B4NdRh4 (P4_2/nmc, #137)
functional: r²SCAN
absorption of a small sphere in water (400 to 700 nm): 14 μm²/μm³
absorption of a small sphere in water (700 to 1350 nm): 5.1 μm²/μm³

C7H5BF2O3 (P21/c)
functional: HSE06
theoretical band gap: 3.40 eV

Cs2Ni3PdF12 (R-3m)
functional: r2SCAN+U
field gradient Vzz (Cs): 0.174 ×10²¹ V/m²
field gradient's asymmetry (Cs): 0.21
quadrupole coupling size (Cs): 0.014 MHz
highest NQR line (Cs): 0.003 MHz
field gradient Vzz (Ni): 7.75 ×10²¹ V/m²
field gradient's asymmetry (Ni): 0.13

Cd2Cr3O8 (P-1, #2)
functional: r2SCAN+U
effective density of valence states at 300 K: 1.9e+20 per cm³
distance to the next valence band of its spin: 0.21 eV
distance to the valence top of the other spin: 1.00 eV

RbCmPo2 (R-3m, #166)
functional: r2SCAN+rVV10
electrons per atom (filled shells, Po 6p): 4.7
band centre from the valence band top (filled shells, Po 6p): -1.60 eV

ClCu2H3O3 (P2_1/m, #11)
functional: r2SCAN+rVV10
formation energy: -0.94 eV/atom
experimental value: Cu4Cl2(OH)6 (atacamite, Pnma): formation enthalpy = -396.2 kcal/mol, or -0.9545 eV/atom

Ag6InGa2 (P-1)
functional: r²SCAN
mean Bader charge (Ag): -0.12 e
mean Bader charge (In): 0.36 e
mean Bader charge (Ga): 0.20 e

Mn3Si5Y2 (Cm, #8)
functional: r²SCAN
mean Bader basin volume (Y): 14.4 Å³
mean Bader basin volume (Mn): 13.3 Å³
mean Bader basin volume (Si): 17.7 Å³